Simulation summary

When the fragmentation of an isolated SiCl3(NSi2H6) molecule into SiCl3⁻ and NSi2H6 upon electron attachment is calculated with CCSD(T)//ωB97X-D3(BJ) (remark: not checked against measurements), the thermodynamic energy threshold E_thr at 0 K is 2.15 eV.
When the formation of the SiCl2(NH3)⁺/Cl⁻ ion pair in electron collisions with free SiCl3(NH3) molecules is calculated with PBE0-D3(BJ)//ωB97X-D3(BJ) (remark: not checked against measurements), the thermodynamic energy threshold E_thr at 0 K is 6.53 eV.
We ran r²SCAN-D4//ωB97X-D3(BJ) on dissociative electron attachment to gas-phase WF5(NCO) yielding F⁻ and WF4(NCO) (remark: not checked against measurements) and found that its thermodynamic energy threshold E_thr at 0 K is 1.93 eV.
We ran ωB97M-V//ωB97X-D3(BJ) on the gas-phase dissociative electron attachment e⁻ + AuMe3(PMe3) → AuMe2(PMe3) + CH3⁻ (remark: not checked against measurements) and found that its thermodynamic energy threshold E_thr at 0 K is 2.43 eV.